When an In atom (bonded to 6 O; 3.24 Å from the defect) at an O vacancy (charge +2; the missing O was bonded to 3 In; nearest metals In at 2.3 Å, In at 2.5 Å, In at 2.7 Å, In at 3.2 Å and Ga at 3.5 Å) in amorphous InGaZnO4 (cooled at 270 K/ps) is calculated with LAK on r2SCAN geometries (remark: such values missed their lab check, which had only other elements; a learned potential made the glass), the C_Q (e²qQ/h) of ¹¹⁵In is 171 MHz.